{"formula": "PuPdSn", "sg": "P6_3/mmc", "xc": "r2SCAN meta-GGA", "N(EF) including spin-orbit coupling [per eV per atom]": 0.62}
{"formula": "Cu5Au2Al2", "sg": "C2/m", "xc": "r2SCAN meta-GGA", "N(EF) including spin-orbit coupling [per eV per atom]": 0.29}
{"formula": "Rh3Sn2", "sg": "P-3m1", "xc": "r2SCAN meta-GGA", "N(EF) including spin-orbit coupling [per eV per atom]": 0.28}
{"formula": "YTaPt6", "sg": "P4/mmm", "xc": "r2SCAN meta-GGA", "N(EF) including spin-orbit coupling [per eV per atom]": 0.12, "E_coh (SOC) [eV atom⁻¹]": 6.20}
{"formula": "NiPtAl2", "sg": "Fm-3m", "xc": "r2SCAN meta-GGA", "N(EF) including spin-orbit coupling [per eV per atom]": 0.37, "E_coh (SOC) [eV atom⁻¹]": 5.07}
{"formula": "Ta6W5Mo", "sg": "Immm", "xc": "r2SCAN meta-GGA", "N(EF) including spin-orbit coupling [per eV per atom]": 0.78}
{"formula": "K2HfZr2S6", "sg": "C2/m", "xc": "r2SCAN meta-GGA", "N(EF) including spin-orbit coupling [per eV per atom]": 0.37, "E_coh (SOC) [eV atom⁻¹]": 5.14}
{"formula": "HfZr2Ni3PdAs4", "sg": "Pm", "xc": "r2SCAN meta-GGA", "N(EF) including spin-orbit coupling [per eV per atom]": 0.14}
{"formula": "TaMoFe4", "sg": "P-3m1", "xc": "r2SCAN meta-GGA", "N(EF) including spin-orbit coupling [per eV per atom]": 0.78}
{"formula": "Y2PtAu3", "sg": "Pmm2", "xc": "r2SCAN meta-GGA", "N(EF) including spin-orbit coupling [per eV per atom]": 0.64}
{"formula": "Cr2NiIr", "sg": "P4/mmm", "xc": "r2SCAN meta-GGA", "N(EF) including spin-orbit coupling [per eV per atom]": 0.76, "E_coh (SOC) [eV atom⁻¹]": 4.62}
{"formula": "SmIr2Si2", "sg": "I4/mmm", "xc": "r2SCAN meta-GGA", "N(EF) including spin-orbit coupling [per eV per atom]": 0.39}